First-principles data

the MoSi$_{2}$(110) surface step HCN(a) → CN(a) + H(a) (tetragonal phase, Mo/Si-terminated) was studied in harmonic transition-state theory on optB88-vdW//rev-vdW-DF2 (remark: the same calculation in rev-vdW-DF2 missed its lab check on barriers; a much lower path may exist), where its log10 of the forward rate constant in s⁻¹ (200 °C) equals -1.4, its log10 of the forward rate constant in s⁻¹ (300 °C) equals 1.4, its log10 of the forward rate constant in s⁻¹ (400 °C) equals 3.3, its log10 of the backward rate constant in s⁻¹ (300 °C, per site at unit coverages) equals 7.4 and its log10 of the reaction probability per collision from the gas (300 °C) equals 0.0. Within LAK on r2SCAN geometries, an H atom (neighbours In at 1.85 Å (which has 4 O), In at 2.12 Å (5 O); nearest O at 2.62 and 2.64 Å) at interstitial H (charge -1; as H on metal; nearest metals In at 1.9 Å, In at 2.1 Å, Ga at 3.1 Å, Zn at 3.3 Å and Zn at 3.5 Å) in amorphous InGaZnO4 of low density (5.24 g/cm³) (remark: such values missed their lab check, which had only other elements; a learned potential made the glass; usually not the lowest form at this charge) is found to have a quadrupole coupling C_Q of ²H of 0.059 MHz and a field-gradient asymmetry η of 0.04. Al(iPr-amd)I adsorbed on Al-terminated θ-CuAl2(001) (iPr-amd: N,N'-diisopropylacetamidinate) was studied in r2SCAN+rVV10//rev-vdW-DF2 (remark: the same calculation in rev-vdW-DF2 missed its lab check), where its formation energy (against Al(s), CH4(g), NH3(g), HI(g) and H2(g)) equals 4.19 eV. Within ωB97X-D3(BJ), the transition state of the gas-phase abstraction Ir(EtCp)(cod) + OH → Ir(cyclo[C(CH2CH2)CHCHCHCH])(cod) + H2O (doublet path; cod: 1,5-cyclooctadiene) is found to have a magnitude of the imaginary frequency of 1191 cm-1, a total Hirshfeld charge on the first reactant's atoms of 0.14 e and a net spin population on the first reactant's atoms of 0.41. Within optB88-vdW//rev-vdW-DF2, Cu$_{2}$P$_{7}$ (C2/m, no. 12) (remark: not checked against measurements) is found to have an energy of formation (from solid Cu and black phosphorus) of -0.1 eV per atom. Within r2SCAN, N$_{\mathrm{Si}}$ in β-Si$_{3}$N$_{4}$ (N↑ − N↓ equivalent to 0 μB at q = -3 and 1 μB at q = -4, higher-lying local minimum at q = -3) (remark: a lower electronic state was found; one charge is never the lowest (negative U); the same atoms are lower as another defect; an unsure charge correction; such energies were too low in their lab check) is found to have a vertical photoionization energy (electron release from charge -4) of 2.48 eV and a vertical emission energy if radiative (hole capture at charge -4) of 2.51 eV. Tetrakis(dimethylamido)hafnium adsorbed on a full inhibitor layer of butanal (bound by butanal → C4H7O* + ½ H2; 3.8 per nm²) on clean ruthenium (0001) surface (1.57 nm² supercell) was studied in rev-vdW-DF2//r2SCAN+rVV10 (remark: not checked against measurements), where its molecular adsorption energy (negative if bound) equals -0.64 eV. Within RPBE//rev-vdW-DF2, H atom transfer from adsorbed PH$_{3}$ to the Si-terminated Mo$_{3}$Si(110) surface, leaving PH$_{2}$* is found to have an activation barrier from the adsorbed reactant of 0.49 eV and an energy of the transition state relative to the gas-phase reactant of -0.32 eV. 2H-MoSe2 (P63/mmc) with Br on 6.25% of the Se sites (2.0×10²¹ cm⁻³) (bulk layered crystal, periodic array of neutral dopants, at the undoped r2SCAN+rVV10 lattice, no spin-orbit coupling) was studied in r2SCAN on r2SCAN+rVV10 geometries (remark: the same calculation in HSE06 missed its lab check), where its calculated change in the band gap (undoped host with as many electrons in jellium) equals -0.010 eV. Within rev-vdW-DF2//r2SCAN+rVV10, the reaction [CH3O]* + Ru(tmm)(CO)3 → [CH3O]Ru(tmm)(CO)2* + CO (Ru(tmm)(CO)3 = tricarbonyl(trimethylenemethane)ruthenium) at a full inhibitor layer of trimethoxy(propyl)silane (bound by Si(nPr)(OMe)3 → SiC5H13O2* + CH3O*; 1.3 per nm²) on bare C54-TiSi2(001) (1.57 nm² cell) (remark: not checked against measurements; other bonds change too; the separated products may be too high; the slab has a lower form) is found to have a reaction energy (from the separated reactants to the separated products) of 1.27 eV. Within PBE0-D3(BJ)//ωB97X-D3(BJ), gaseous TaO2(OH) (name: hydroxodioxotantalum) (remark: not checked against measurements) is found to have a vertical ionization energy of 10.17 eV, an adiabatic ionization energy of 9.80 eV, a vertical electron affinity of 2.25 eV, an adiabatic electron affinity of 2.33 eV and an anion vertical detachment energy of 2.57 eV. Within PBEsol, the open step along [11-2] on the (111) surface of CoSi$_{2}$ (fluorite structure, unreconstructed, terrace ending in a whole Si-Co-Si layer, one layer high, from the vicinal (375) surface with terraces 9.4 Å wide, second lowest-energy edge termination in PBEsol at midway chemical potentials, whose least coordinated atom is Si with 5 neighbours, stoichiometric, mean over the Co atoms with 7 neighbours within 2.76 Å) is found to have an outward displacement from the bulk site (normal to the vicinal surface) of 0.04 Å, a mean change in its bond lengths from the bulk of -0.3 % and a centre of its occupied d states (relative to the Fermi level) of -2.19 eV. Within HSE06 on r2SCAN+rVV10 geometries, wurtzite AlN with Ca on 33.3% of the cation sites and Ta on 16.7% of the cation sites (stress-free, one quasi-random Al24Ca16Ta8N48 cell) (remark: this method missed its lab check) is found to have a calculated band gap (counting any defect levels) of 2.6 eV. Within r2SCAN+rVV10//rev-vdW-DF2, Hf(NH$_{3}$)Br$_{3}$/HfN(100) with mixed Hf/N termination (remark: the same calculation in rev-vdW-DF2 missed its lab check; the program warned about an electronic state) is found to have a formation energy (against Hf(s), HBr(g), NH3(g) and H2(g)) of -8.79 eV. Within transition-state theory with Eckart tunneling on CCSD(T)//ωB97X-D3(BJ), gas-phase protolytic ligand exchange between TaF$_{5}$ and CH$_{3}$CH(CH$_{3}$)OH forming Ta(CH$_{3}$CH(CH$_{3}$)O)F$_{4}$ and HF (remark: the same calculation in ωB97M-V missed its lab check on rates; overstated, as the saddle lies below the reactants; its basis overbinds saddles with such heavy atoms, so the barrier is probably too low) is found to have a log10 of the rate constant in cm³ molecule⁻¹ s⁻¹ (100 °C, high-pressure limit) of -12.4, a log10 of the rate constant in cm³ molecule⁻¹ s⁻¹ (200 °C, high-pressure limit) of -13.0, a log10 of the rate constant in cm³ molecule⁻¹ s⁻¹ (300 °C, high-pressure limit) of -13.3 and a log10 of the rate constant in cm³ molecule⁻¹ s⁻¹ (400 °C, high-pressure limit) of -13.5. Within B2GP-PLYP-D3(BJ)//ωB97X-D3(BJ), the gas-phase ion-pair formation e⁻ + (CH2SiH3)2 → CH2SiH3⁺ (rearranged) + CH2SiH3⁻ + e⁻ (parent molecule: 1,4-disilabutane) (remark: not checked against measurements) is found to have a thermochemical threshold energy at 0 K of 9.45 eV. Co$_{\mathrm{i}}$ in YAl$_{3}$N$_{4}$ (Cm, no. 8) (alloy with ordered site occupancies) was studied in r2SCAN (remark: a lower state may be missing), where its unpaired electrons (charge +3) equals 0.0, its unpaired electrons (charge +2) equals 1, its unpaired electrons (charge +1) equals 2, its unpaired electrons (charge 0) equals 1, its unpaired electrons (charge -1) equals 0.0 and its local moment on the Co atom (charge +2, in its PAW sphere) equals 0.89 μB. Within ωB97M-V//ωB97X-D3(BJ), gaseous PCl(NHtBu) (name: (tert-butylamido)chlorophosphorus) (remark: not checked against measurements) is found to have an adiabatic ionization energy of 6.48 eV. Within BEEF-vdW on rev-vdW-DF2 geometries, an ordered monolayer of the sulfonic acid C4H10O3S (R-SO3H → RSO3* + ½ H2, R = butyl) on bare Mo(110) substrate (packing density 3.58 molecules/nm², 1 per supercell) (remark: this kind of calculation missed its lab check; such changes were mostly too negative) is found to have a change in work function on coating of -2.49 eV. the gas-phase ion-pair formation e⁻ + WOCl4(OMe2) → WOCl4⁻ + Me2O⁺ + e⁻ was studied in r2SCAN-D4//ωB97X-D3(BJ) (remark: not checked against measurements), where its thermochemical threshold energy at 0 K equals 6.77 eV. Within HSE06 on r2SCAN+rVV10 geometries, the (21$\bar{3}$0)-oriented 180° domain wall in GaP with the wurtzite structure (IDB* structure, kink-kink separation 2.5 cells, kink-mediated wall motion using the existing kinks, ε$_{biax}$ = +3% (⊥ polar axis)) (remark: not checked against measurements; small changes of the gap are unreliable) is found to have a calculated band gap (of a single domain, on the supercell's k-mesh) of 1.6 eV, a calculated band gap (with the walls, on the supercell's k-mesh) of 1.5 eV, a valence band edge relative to a single domain's of 0.04 eV and a conduction band edge relative to a single domain's of 0.00 eV. the gas-phase silylation Al(CH3CH(CH3)O)(CH3)2 + Si2H6 → Al(CH3CH(CH3)O)(SiH3)(CH3) + SiH3CH3 was studied in PBE0-D3(BJ)//ωB97X-D3(BJ) (remark: not checked against measurements), where its reaction enthalpy at 298 K equals -0.2 kJ/mol. Within r2SCAN+rVV10, HfO$_{2}$ (polar orthorhombic Pca2₁) doped with Tm on 12.5% of the cation sublattice and charge-balanced by vacancies on 3.12% of O sites (at zero stress, single quasirandom Hf$_{28}$Tm$_{4}$O$_{62}$ supercell without domain walls, tensor axes: 1 long axis, 3 along P (P = 0 in fluorite)) is found to have a clamped-ion piezoelectric constant e33 of 0.50 C/m², an internal-strain part of the piezoelectric constant e33 of -1.18 C/m² and a clamped-ion elastic constant C33 of 437 GPa. Within ωB97X-D3(BJ), gaseous InMe (name: methylindium) is found to have a zero-point energy of 0.914 eV, a lowest harmonic wavenumber of 454 cm-1 and a highest harmonic wavenumber of 3109 cm-1. the reaction Ru(tmm)(CO)* → Ru(CO)* + tmm* on Al-terminated RuAl(100) (tmm: trimethylenemethane) was studied in r2SCAN+rVV10//rev-vdW-DF2 (remark: this method puts whole depositions too far uphill), where its reaction energy (each species adsorbed separately) equals 0.49 eV. [In(NH$_{3}$)$_{3}$(H$_{2}$O)$_{3}$]3+ (solvent: water) (oct., spin mult. 1) was studied in B3LYP-D4/C-PCM with 12 explicit outer waters, where its mean bond length from In to ammonia equals 2.238 Å, its mean bond length from In to water equals 2.251 Å, its number of hydrogen bonds donated to the outer waters equals 10 and its number of hydrogen bonds accepted from the outer waters equals 2. Within HSE06, Si$_{\mathrm{i}}$ in C (Fd$\bar{3}$m, no. 227) (remark: a lower state may be missing; a charge may not be stable; this method missed its lab check) is found to have a lowest stable charge of -2 e. interstitial N in the subsurface of Si-terminated IrSi(011) (axes b < a < c, 1.3 N atoms/nm², most stable site up to 2.15 Å deep) was studied in rev-vdW-DF2 (remark: this method missed its lab check on pure metals), where its absorption energy (N taken from gaseous NH3 minus 3/2 H2, negative if exothermic) equals 2.66 eV and its energy relative to N on the surface equals 1.20 eV. a free-standing (011) film of 8 cation layers cut from polar orthorhombic (Pca21) HfO2 (polar axis c, with 1 × (Cl⁻ added on the positive face and H⁺ added on the negative face) per 37 Å² cell) was studied in r2SCAN+rVV10 (remark: not checked against measurements), where its surface energy (mean of both faces, relative to the crystal and free HCl at 0 K) equals 1.4 J/m², its energy relative to the bulk monoclinic (P21/c) phase and free HCl at 0 K equals 446.4 meV per cation and its energy of the crystal that it was cut from relative to the bulk monoclinic (P21/c) phase equals 44.8 meV per cation. Within r2SCAN+rVV10, a free-standing (001) slab of tetragonal (P42/nmc) Hf$_{0.5}$Zr$_{0.5}$O$_{2}$ with 4 cation layers (indexing cell: 3.6 × 3.6 × 5.2 Å, cation order: alternating Hf/Zr planes, adsorbates: none) (remark: not checked against measurements; it may have no barrier to the lower form; only metastable) is found to have a mean bond length of O bound to 2 cations (at the surface) of 2.02 Å, a mean Bader charge of O bound to 2 cations (at the surface) of -1.27 e, a mean bond length of O bound to 4 cations (at the surface) of 2.25 Å and a mean Bader charge of O bound to 4 cations (at the surface) of -1.33 e. Within vdW-DF2, SiPh(OMe)3 adsorbed on bare TiN(100) (non-dissociative adsorption, θ = 0.56 nm⁻²) (remark: the same calculation in r2SCAN+rVV10 missed its lab check) is found to have an adsorption energy (negative if bound) of -1.40 eV. An O atom (bonded to 3 In and 2 Zn at 2.10 to 2.30 Å) in amorphous In-Zn oxide (In:Zn = 1:2) (defect-free, quenched sample 2) was studied in HSE06 on r2SCAN geometries (remark: such values missed their lab check; a learned potential made the glass), where its quadrupole coupling C_Q of ¹⁷O equals -2.09 MHz.